wurtzite-structure AlN with 50% of its cation sites occupied by In, stress-free, one quasi-random Al24In24N48 cell | r2SCAN+rVV10 | mean Bader charge of Al: 2.49 e | mean Bader charge of In: 1.55 e | mean Bader charge of N: -2.02 e
gaseous CrO2Cl⁻, triplet, anion of: chlorodioxochromium | ωB97M-V//ωB97X-D3(BJ) (remark: the singlet is spin-contaminated, so the true gap is probably about twice this) | electronic energy of the singlet relative to the triplet: 0.34 eV
fluorine-doped silicate glass (SiOF) with 7 at% F (Si36F8O68 supercell), reaction Si-F + H2O → Si-OH + HF of one molecule with one Si-F bond, at one 1.58 Å bond picked for a low transition state, with the attacked Si bonded to 1 F and 3 O, and the leaving F to 1 Si | PBE0-D3(BJ) on r2SCAN+rVV10 geometries (remark: not checked against measurements; the glass is a bond-switching model) | energy of the molecule beside the bond before it reacts (relative to the free gas and the empty glass): 0.38 eV
the gas-phase reaction RhBr → Rh + Br | a collision-limit estimate on PBE0-D3(BJ) (remark: not checked against measurements; spin-orbit coupling is treated only roughly; a ground state's spin is unsure) | log10 of an upper bound on the high-pressure rate constant in s⁻¹ (200 °C): -21.9 | log10 of an upper bound on the high-pressure rate constant in s⁻¹ (300 °C): -15.5 | log10 of an upper bound on the high-pressure rate constant in s⁻¹ (400 °C): -11.1
amorphous SiO2 with 4.1 OH per nm², MoO2Cl2 adsorbed on a full inhibitor layer of methanesulfonic acid (bound by MeSO3H + OH* → CH3SO3* + H2O; 3.4 per nm²), 1.45 nm² cell, gas at 10 Pa | transition-state theory on ωB97M-V//r2SCAN+rVV10 (remark: not checked against measurements; one patch of a glass that a learned potential made; the slab has a lower form; with estimated vibrations) | log10 of the equilibrium fractional coverage by the intact molecule, ignoring reactions (400 °C): -8.3
gas-phase reaction SiH3N(C(CH3)(NCH(CH3)2))(CH(CH3)2) → SiH3N(C(CH3)(NCHCH3))(CH(CH3)2) + CH3 | a collision-limit estimate on CCSD(T)//PBE0-D3(BJ) with Lindemann falloff (remark: not checked against measurements) | log10 of an upper bound on the rate constant in s⁻¹ (300 °C, in 100 Pa of N2): -9.8
H/Ge(100)-(2×1) at 1 ML coverage (one H on each dimerized Ge), band of the N-C stretch of CH3 bonded to N (mixed with the skeletal bend at Hf bonded to Ge and three N; N-C stretch of CH2 bonded to C and N; the higher in wavenumber of 2 such; one mode per cell) at the reacting site after the step Ge-H* + Hf(NEtMe)4 → Ge-Hf(NEtMe)3* + HNEtMe, 1.3 nm² cell | rev-vdW-DF2 (remark: not checked against measurements; the product may have lower forms) | infrared intensity (per cell, field normal to the surface): 5.3 km/mol
Al(N(CH3)2)2(acac) adsorbed on Al/Sc-terminated Al3Sc(111), acac: acetylacetonate | rev-vdW-DF2 | shortest bond from adsorbate C to surface Sc: 2.63 Å | shortest bond from adsorbate H to surface Sc: 2.22 Å | shortest bond from adsorbate C to surface Al: 2.43 Å | shortest bond from adsorbate O to surface Al: 1.92 Å | shortest bond from adsorbate N to surface Sc: 2.35 Å | longest C-C bond length within the adsorbate: 1.51 Å
3-layer stack of MoSi2N4 in AbBcBbA CaAbAaC AbBcBbA stacking, sites lettered from the bottom, anions in capitals | rev-vdW-DF2 (remark: not checked against measurements) | lattice constant (fixed at the lone layer's): 2.903 Å | interlayer binding energy (per interface): 22.91 meV/Å² | electrostatic potential step (vacuum above minus below): 0.0 mV | out-of-plane 2D polarization (positive upward): 0.000 pC/m
beta-trisilicon tetranitride (P6_3/m), hafnium-on-silicon substitution, in the growth that favours it most, with chemical potentials relative to the elements of -2.99 eV for Hf and -1.6 eV for Si | r2SCAN with HSE06 band edges (remark: not checked against measurements) | formation energy with Fermi level at valence band top (charge 0): 1.86 eV | formation energy with Fermi level at valence band top (charge -1): 6.65 eV | formation energy with Fermi level at valence band top (charge -2): 11.78 eV | formation energy with Fermi level in mid gap: 1.86 eV
amorphous InGaZnO4 (a-InGaZnO4), Zn atom (bonded to 4 O; 3.40 Å from the defect) at an O vacancy holding two H (charge +2; as one H on metal and a hydroxyl; the missing O was bonded to 2 Ga and 1 Zn; nearest metals Ga at 1.8 Å, Ga at 1.9 Å, Zn at 2.5 Å, Zn at 3.9 Å and Ga at 3.9 Å) | DFT (r2SCAN) (remark: not checked against measurements; a learned potential made the glass; without the cell's charged background, about 0.2 eV higher per unit of positive charge; with the core hole its sign may differ) | initial-state Zn 1s binding-energy shift (relative to its element's mean in the defect-free film): 0.01 eV | initial-state Zn 1s binding-energy shift (relative to the same atom without the defect): 0.12 eV
bare alpha-Al2O3 (0001), surface Al atom (bonded to 3 O, and to N of the adsorbate; 0.5 Å above the adsorbate-free surface's top heavy atom) beside the adsorbed product of the step Hf(NEtMe)4 → Hf(NEtMe)3* + NEtMe*, coverage 0.73 per nm² | r2SCAN+rVV10 (remark: the product may have lower forms) | shortest bond length Al-O: 1.76 Å | longest bond length Al-O: 1.78 Å | bond length Al-N (to the adsorbate): 1.82 Å
amorphous In-Ga-Zn oxide (In:Ga:Zn = 1:3:2), O atom (bonded to 1 In, 2 Ga and 1 Zn; 2.74 Å from the defect) at interstitial H (charge -1; as a hydroxyl; nearest metals Zn at 2.4 Å, Zn at 2.5 Å, Ga at 2.5 Å, Zn at 2.8 Å and In at 3.1 Å) | LAK on r2SCAN geometries (remark: such values missed their lab check; a learned potential made the glass; metals trap two of the electrons, and in HSE06 such forms are almost never as stable as charge +1; includes a lasting rearrangement of the glass) | quadrupole coupling C_Q of ¹⁷O: -2.71 MHz
gaseous Al(NEtMe)2, name: bis(ethylmethylamido)aluminium | binary-encounter-Bethe (BEB) theory on Hartree-Fock orbitals with an ωB97M-V threshold (remark: not checked against measurements) | total electron-impact ionization cross section at 50 eV: 22.4 Å² | total electron-impact ionization cross section at 70 eV: 23.7 Å² | total electron-impact ionization cross section at 100 eV: 22.9 Å² | total electron-impact ionization cross section at 200 eV: 18.1 Å² | total electron-impact ionization cross section at 500 eV: 10.5 Å² | total electron-impact ionization cross section at 1000 eV: 6.36 Å²
diamond cubic elemental silicon (Fd-3m), interstitial aluminum, in its lowest form at each charge | DD-r2SCAN | isotropic principal value of the elastic dipole (positive if it expands the crystal) (charge +1, Fermi level at the valence band top): 7.4 eV
an isolated pair of neutral Mn and Ge atoms, lowest electronic state found, relative to the separate atoms | scalar-relativistic MP2 (remark: not checked against measurements; less sure, as one determinant describes the pair poorly) | interaction energy (1.1 Å apart): 62.65 eV | interaction energy (1.4 Å apart): 17.26 eV